Computed values

When HfTiS<sub>2</sub>Se<sub>2</sub> [C2/m, monoclinic] is calculated with r2SCAN+D3(BJ), the unit-cell parameter a is 6.206 Å, the lattice constant b is 3.586 Å, the c lattice constant is 11.84 Å, the ρ is 5.650 g/cc, the average nearest-neighbor distance ⟨d<sub>NN</sub>⟩ is 2.545 Å and the average bond length from Hf to its 6 closest atoms is 2.629 Å. When Fe<sub>4</sub>Se<sub>3</sub>S<sub>3</sub> [R32, rhombohedral] is calculated with DFT-LDA, the D(E) averaged from about 0.4 eV below to about 0.4 eV above E<sub>F</sub> is 0.842 states/eV per atom, the spin polarisation near the Fermi level is -19.83 % and the largest local spin magnetic moment μ<sub>spin</sub> is 0.597 μ_B. When neutral In<sub>I</sub> (site 1 of 3) in TlIn<sub>4</sub>I<sub>5</sub> [R-3m, rhombohedral] (30-atom supercell) is calculated with r²SCAN, the total spin moment per cell is 2 μ_B and the largest local spin magnetic moment μ<sub>spin</sub> is 0.382 μ_B. When CaMn<sub>2</sub>C<sub>2</sub> [Fddd, orthorhombic] is calculated with GGA-PBEsol, the D(E) averaged from about 0.4 eV below to about 0.4 eV above E<sub>F</sub> is 0.692 states/eV per atom, the spin polarisation near the Fermi level is -42.85 % and the largest local spin magnetic moment μ<sub>spin</sub> is 0.823 μ_B. When Ta substituting for Bi in Bi4Ge3O12 [I-43d] (1 in 8) is calculated with r²SCAN, the total spin moment per cell is 2 μ_B and the largest local spin magnetic moment μ<sub>spin</sub> is 0.113 μ_B. When ThNI [P4/nmm, tetragonal] is calculated with HSE06+D3(BJ), the computed min. direct gap is 3.741 eV. When a sheet of WSTe [R3m] (4 layers) is calculated with HSE06+D3 (remark: doubtful), the VBM depth below vacuum is 3.91 eV. When Nb<sub>3</sub>B<sub>2</sub>(101) surface [P4/mbm, tetragonal] (5.8 Å slab) is calculated with HISS (remark: doubtful: it includes the strain energy of another functional's geometry), the surface energy γ is 3.84 J m⁻². We ran GGA-PBEsol on Ti<sub>3</sub>IrCo<sub>2</sub> [P4/mmm, tetragonal] and found that its lowest zone-center optical phonon frequency (negative if imaginary) is 84.24 1/cm. We ran vdW-DF2 on Pt<sub>4</sub>PdNi<sub>5</sub> [P4/mmm, tetragonal] (remark: doubtful: it includes the strain energy of another functional's geometry) and found that its formation energy is 0.05 eV atom⁻¹. We ran SevenNet-0 (machine-learned potential) on BiNbO<sub>4</sub>(110) surface [Cmc2<sub>1</sub>, orthorhombic] (11.3 Å slab) and found that its surface energy γ is 0.41 J m⁻². We ran GGA-PBEsol on Pt<sub>Ge</sub> in MnGaGe [P4/nmm, tetragonal] (1 out of 8) and found that its unit-cell parameter a is 3.858 Å, its c lattice constant is 5.850 Å, its mean dopant–neighbour distance over the 9 closest atoms is 2.577 Å and its relative change in volume per atom is 0.719 %. We ran r²SCAN on Bi<sub>Mg</sub> in hexagonal MgB<sub>2</sub> (dopant: Bi, 6.25%) and found that its D(E) averaged from about 0.4 eV below to about 0.4 eV above E<sub>F</sub> is 0.202 states/eV per atom. When Ti<sub>Nb</sub> (6-fold site) in LuAlNb<sub>2</sub>O<sub>8</sub> [P1, triclinic] (1 out of 6) is calculated with DD-PBE0, the computed largest E<sub>g</sub> near the Fermi energy is 3.770 eV, the computed E<sub>LUMO</sub> − E<sub>HOMO</sub> is 3.770 eV, the total spin moment per cell is 1 μ_B and the largest local spin magnetic moment μ<sub>spin</sub> is 0.823 μ_B. When neutral Mg<sub>Rh</sub> (site 1 of 2) in MgRh<sub>2</sub>Ni [I-4m2, tetragonal] (32-atom supercell) is calculated with optB86b-vdW, the D(E) averaged from about 0.4 eV below to about 0.4 eV above E<sub>F</sub> is 0.996 states/eV per atom. When L10 NiFe [P4/mmm, tetragonal] is calculated with vdW-DF-C09, the D(E) averaged from about 0.4 eV below to about 0.4 eV above E<sub>F</sub> is 0.817 states/eV per atom, the spin polarisation near the Fermi level is -23.81 % and the largest local spin magnetic moment μ<sub>spin</sub> is 2.581 μ_B. As measured, Fe0.5Ni0.5 (alloy, Fm-3m) has an ordered moment of 2.54 μB (single crystal, for Fe, 300 K, disordered, neutron scattering).